CrPdAs [Pnma], (001) surface, 3.8 Å film | PBEsol | D(E) averaged from about 0.2 eV below to about 0.2 eV above EF 0.767 states/eV per atom | spin polarisation in the vicinity of the Fermi level 30.69 % | largest local magnetic moment (spin contribution) 3.288 Bohr magnetons
RhCo2(100) slab [P4/nmm, tetragonal], thickness t = 10.3 Å | PBEsol | D(E) averaged from about 0.2 eV below to about 0.2 eV above EF 1.365 states/eV per atom | spin polarisation in the vicinity of the Fermi level -30.61 % | largest local magnetic moment (spin contribution) 1.904 Bohr magnetons